ZrPtGe (space group F4̄3m) / r2SCAN meta-GGA / hole effective mass (harmonic mean over directions) 0.362 m₀
TiGeO₄ (space group I4̄m2) / DFT (PBEsol) / hole effective mass (harmonic mean over directions) 1.776 m₀
Sr₃PBr₃ (space group Pm3̄m) / TASK / hole effective mass (harmonic mean over directions) 0.553 m₀
Li2PbS3 (space group Imm2) / DFT-LDA / hole effective mass (harmonic mean over directions) 0.415 m₀
GaAlAsSb (space group Pmc2₁) / TASK / hole effective mass (harmonic mean over directions) 0.224 m₀
CsRbI₂ (space group P4/mmm) / SCAN+rVV10 (remark: doubtful) / hole effective mass (harmonic mean over directions) 0.906 m₀
RbNaTe (space group P4/nmm) / r2SCAN meta-GGA (remark: doubtful) / hole effective mass (harmonic mean over directions) 1.092 m₀
LuTl₂InCl₆ (space group R3) / mBEEF / hole effective mass (harmonic mean over directions) 1.100 m₀
Ba₄AsBrCl₄ (space group Cm) / DFT (PBEsol) (remark: doubtful) / hole effective mass (harmonic mean over directions) 0.755 m₀
GaAlB₂N₄ (space group Amm2) / r2SCAN meta-GGA / hole effective mass (harmonic mean over directions) 0.615 m₀
CdPb₃SeTe₃ (space group R3m) / r2SCAN meta-GGA / hole effective mass (harmonic mean over directions) 0.275 m₀
LiSc₂O₃H (space group Immm) / DFT (PBEsol) / hole effective mass (harmonic mean over directions) 0.688 m₀ / isotropic shear modulus μ (Hill approximation) 109.5 GPa / VRH Young's modulus 269.8 GPa / Poisson's ratio (Hill) 0.232 / polycrystalline longitudinal sound velocity 8.800 km s⁻¹
Tl₂SeI₄ (space group I4/mmm) / r2SCAN meta-GGA / hole effective mass (harmonic mean over directions) 0.854 m₀
NaGaBr₃ (space group C2/m) / DFT (PBEsol) (remark: doubtful) / hole effective mass (harmonic mean over directions) 1.534 m₀
MgHgSi₂P₄ (space group I4̄) / DFT (PBEsol) / hole effective mass (harmonic mean over directions) 0.367 m₀ / isotropic shear modulus μ (Hill approximation) 37.17 GPa / VRH Young's modulus 96.68 GPa / second-order elastic constant C11 119.8 GPa / second-order elastic constant C12 61.77 GPa
Na₃AuSe₂ (space group R3̄c) / BLYP / hole effective mass (harmonic mean over directions) 1.042 m₀
Ag₃SeF (space group R3) / DFT (PBEsol) / hole effective mass (harmonic mean over directions) 0.681 m₀ / isotropic shear modulus μ (Hill approximation) 13.26 GPa / VRH Young's modulus 36.58 GPa / second-order elastic constant C11 85.70 GPa / second-order elastic constant C12 58.54 GPa
Ca₂AlTaO₆ (space group Fm3̄m) / GAM / hole effective mass (harmonic mean over directions) 1.202 m₀ / isotropic shear modulus μ (Hill approximation) 97.22 GPa / VRH Young's modulus 245.7 GPa / second-order elastic constant C11 288.1 GPa / second-order elastic constant C12 116.1 GPa
Sr₃PbO₄ (space group Pm3̄m) / r2SCAN meta-GGA / hole effective mass (harmonic mean over directions) 0.186 m₀
In2GaAl2N5 (space group Cm) / r2SCAN meta-GGA (remark: doubtful) / hole effective mass (harmonic mean over directions) 0.467 m₀
PbHg₂ZnS₄ (space group Pmm2) / optB88-vdW (remark: doubtful) / hole effective mass (harmonic mean over directions) 0.706 m₀
Hg₂Tl₄ClF₃ (space group C222) / r2SCAN meta-GGA / hole effective mass (harmonic mean over directions) 2.024 m₀ / ω_max(Γ) of the simulation cell 233.5 cm^-1
CdZnHg₂SeTe₃ (space group Cm) / r2SCAN meta-GGA / hole effective mass (harmonic mean over directions) 0.298 m₀ / ω_max(Γ) of the simulation cell 186.0 cm^-1 / CdHg₃SeTe₃–CdZn₃SeTe₃ mixing energy (R3m endmembers as reference) 3.172 meV atom⁻¹
CsAu₂RhCl₆ (space group R3̄) / r2SCAN meta-GGA (remark: doubtful) / hole effective mass (harmonic mean over directions) 3.173 m₀